DFT results

[DFT (PBEsol)] CoRh (space group R-3m), uniaxially strained by +1% along [1-100]: magnetic moment per atom = 1.05 μ_B/atom
[r2SCAN meta-GGA] FeMnCs6O5 (space group Cm): magnetic moment per atom = 0.08 μ_B/atom